Computed values

Compound & System & Method & Remark & Result \\
\hline
amorphous InGaZnO4 & In atom (neighbours O at 2.05, 2.09, 2.13, 2.13 and 2.22 Å; nearest metal Zn at 2.95 Å; 2.86 Å from the defect) at interstitial H (charge 0; as H on metal; nearest metals Zn at 1.7 Å, In at 1.9 Å, Ga at 2.8 Å, Zn at 2.8 Å and In at 2.9 Å) & LAK on r2SCAN geometries & a learned potential made the glass; the structure isn't a minimum in HSE06; the isotropic part lacks core polarization; this form is never the stable one in HSE06 & isotropic hyperfine interaction with the indium-115 nucleus -33.5 MHz; principal ¹¹⁵In hyperfine coupling constant of least magnitude -33.1 MHz; second-strongest principal hyperfine coupling to the indium-115 nucleus -33.5 MHz; principal ¹¹⁵In hyperfine coupling constant of greatest magnitude -34.0 MHz \\
HfCl₄ on AlN(0001) with the top Al atoms 75% OH- and 25% H₂O-covered & adsorbed without dissociation, 1.00/nm² & RPBE-D3//r2SCAN+rVV10 & not checked against measurements; the slab has an unscreened polarization field; the surface is metastable, as it has a lower form; at best metastable, as a reacted form is lower in r2SCAN+rVV10; a bond of the surface opens & E_ads (negative for stable adsorption) -1.49 eV \\
Si₃Ge in the P-4m2 structure with 2.08% substitution of Si by Sb (7.5×10²⁰ cm⁻³) & ordered alloy, periodic array of neutral dopants, site beside 2 Si and 2 Ge, at the undoped r2SCAN lattice, site symmetry mm2, no spin-orbit coupling & LAK on r2SCAN geometries & not checked against measurements; another form is close in energy, and other methods may prefer it; the sampled k-points may miss some valleys & εF − εc 0.355 eV \\
Al₂O₃ layer on the (0001) surface of GaN & Ga atom (bonded to 4 N at 1.95 to 1.97 Å; 3.7 Å from the defect's centre; 1.6 Å into the GaN from the interface at the N face (000-1) of GaN) at interstitial H (charge +1; 2.3 Å into the GaN from the interface at the N face (000-1) of GaN) in a stack & HSE & one small model of the interface; the glass has partly ordered & IAO-derived net atomic charge q(Ga) in the ground state 0.86 e \\
the gas-phase dissociative ionization e⁻ + SiH2(PH3) → SiH(PH3) + H⁺ + 2 e⁻ & - & CCSD(T)//ωB97X-D3(BJ) & not checked against measurements & 0 K thermochemical threshold energy 16.80 eV \\
RuO₂(110)-supported Mo_5 cluster (bare support) & most favorable lying-down configuration & GGA-PBEsol & the slab's magnetism may be an artefact & shortest Mo-Mo distance in the cluster 2.29 Å; closest contact with a surface O atom 1.86 Å; cluster charge by Bader (QTAIM) partitioning 5.27 e; total Hirshfeld spin moment of the cluster 0.0 Bohr magnetons; E_adh, frozen free-cluster reference (positive = bound) 21.52 eV \\
β-Si3N4(0001) with 6.0 Si-H and 6.0 NH per nm² & band of the bend of SiH bonded to three N (the lower in wavenumber of 2 such; 15 modes per cell), cell area 1.5 nm² & r2SCAN+rVV10 & not checked against measurements & out-of-plane IR intensity per cell 67 km/mol \\
suspended 12-cation-layer-thick TiO₂ membrane cut parallel to the (110) plane of anatase (I41/amd) & after adsorption of 1 H₂O per 25 Å² on each of the two surfaces & r2SCAN+rVV10 & not checked against measurements & average bond length of 2-fold coordinated surface O 1.85 Å; avg. Bader charge of surface O (CN = 2) -1.11 e; average bond length of 3-fold coordinated surface O 1.94 Å; avg. Bader charge of surface O (CN = 3) -1.19 e; average M–OH bond length for surface OH coordinated to 1 cation 1.82 Å; average Bader charge on surface OH species coordinated to 1 metal atom -0.53 e \\